DFT results

Q: What does DFT-PBE give for rhombohedral Al₄C₃ (+1.6% biaxial strain parallel to (0001), zero out-of-plane strain)?
A: The hole effective mass mh* harmonically averaged over directions is 0.689 m_0, the E_strained − E_unstrained is 7.703 meV/atom and the mean in-plane stress (negative in compression) is 6.415 GPa.

Task: estimate the PET-MAD-S 1.6 (machine-learned potential) result for Li₄SrCTe (space group R3m).
Answer: VRH shear modulus G 20.71 GPa, Young's modulus (Voigt–Reuss–Hill average) 51.25 GPa, elastic stiffness coefficient c11 70.37 GPa, elastic stiffness coefficient c12 28.56 GPa, elastic stiffness coefficient c13 4.82 GPa and elastic stiffness coefficient c33 77.06 GPa